{"compound": "Ti3WRu4", "space_group": "P4/mmm", "method": "GGA-PBEsol", "formation energy [eV/atom]": -0.5}
{"compound": "W2TaTi", "space_group": "Pmmm, No. 47", "method": "SevenNet-l3i5 (machine-learned potential)", "formation energy [eV/atom]": -0.1}
{"compound": "SrCu2Al", "space_group": "P63/mmc", "method": "PET-OMat-S (machine-learned potential)", "formation energy [eV/atom]": -0.2}
{"compound": "In3Hg2CdSb3Se3", "space_group": "Cm, No. 8", "method": "MACE-MPA-0 (machine-learned potential)", "formation energy [eV/atom]": -0.3}
{"compound": "Y4SbP2Se", "space_group": "P2/m", "method": "r²SCAN", "formation energy [eV/atom]": -1.8}
{"compound": "Al9Co2Sr", "space_group": "P6/mmm, No. 191", "method": "PET-OMat-S (machine-learned potential)", "formation energy [eV/atom]": -0.4}
{"compound": "GaZr2N", "space_group": "R3m, No. 160", "method": "GGA-PBEsol", "formation energy [eV/atom]": -1.3}
{"compound": "Mn2MgO3", "space_group": "C2/m, No. 12", "method": "WC", "remark": "doubtful: it includes the strain energy of another functional's geometry", "formation energy [eV/atom]": -1.9}